Simulation summary

| Compound | System | Method | Remark | G(product complex) − G(separated reactants) at 25 °C [kJ mol⁻¹] |
|---|---|---|---|---|
| breaking of the Sn-O bond in a cluster model of SnO2, Sn(OH)3-OSn(OH)3, on reaction with HF2⁻ in the aqueous phase | 4 additional explicit H₂O, etchant at 1 mol L⁻¹, path starting with binding of the new group at the metal center | ωB97M-V/SMD//B3LYP-D4 | this method missed its lab check; includes the metal's uptake of water; the metal may hold too few waters; forms with a further bridge, which can be much lower, were left out | -142.0 |
| the aqueous cleavage of the Si-O bond of Si(OSiH3)3-OH (a cluster model of SiO2) by HO2⁻ (keeping its O-O bond) | 3 further explicit waters, etchant at 1 mol/L, associative path | PBE0-D3(BJ)/SMD//B3LYP-D4 | this method missed its lab check | 18.0 |
| Si(CF3)(OH)2-OSiH3 cluster (modelling a low-k film or a silane monolayer) undergoing H3O⁺-assisted hydrolysis of its Si-O bond in water | microsolvated by 3 extra waters, 1 mol/L etchant, associative route | ωB97M-V/SMD//B3LYP-D4 | this method missed its lab check; probably too high, as the hydronium must stay beside the bond | 57.6 |
| the aqueous cleavage of the Si-N bond of Si(NH2)2(OH)-NHSiH3 (a cluster model of silicon nitride) by HF | 1 further explicit water, etchant at 1 mol/L, associative path | r2SCAN-D4/SMD//B3LYP-D4 | this method missed its lab check | -85.3 |